Computed values

| Compound | Symmetry | System | Method | Remark | Result |
|---|---|---|---|---|---|
| 1T-VS2 | - | - | rVV10 | - | DOS near EF (about ±0.4 eV) 0.630 states/eV per atom; spin polarisation of the electronic states near the Fermi level 9.76 %; max. atomic spin moment ms 0.560 Bohr magnetons |
| Cs2RbI3(100) | #71 | 10.6 Å film | DFT (r2SCAN) | - | computed energy gap 4.10 eV |
| V8Au(100) | #139 | 8.9 Å film | DFT (r2SCAN) | doubtful | DOS near EF (about ±0.2 eV) 0.817 states/eV per atom; spin polarisation of the electronic states near the Fermi level 26.59 %; max. atomic spin moment ms 2.158 Bohr magnetons |
| Ba2Y2Bi2S | I4/mmm | - | BEEF-vdW | doubtful: it includes the strain energy of another functional's geometry | formation energy from the elements -1.18 eV/atom |
| La2PbI2 | #164 | neutral point defect V_I, 35-atom cell, from the pure elements | rVV10 | doubtful | ΔEf 3.57 eV |
| NiAl4 | #139 | - | OFR2 | doubtful | DOS near EF (about ±0.4 eV) 0.384 states/eV per atom |
| Sr6GeN2 | #12 | - | DFT (PBEsol) | - | DOS near EF (about ±0.2 eV) 0.566 states/eV per atom |
| Ta6OsRu | #123 | - | PET-OMat-S (machine-learned potential) | - | V/N 17.1 Å3/atom |